{"compound": "one added water molecule (whole or as two hydroxyls) in amorphous Ga-Zn oxide (Ga:Zn = 1:1)", "method": "DD-PBE0", "remark": "a learned potential made the glass; not checked against measurements, and a related check on crystals missed", "site-to-site standard deviation beside voids of the dissociated-minus-intact energy (two hydroxyls minus whole molecule) [eV]": 0.32}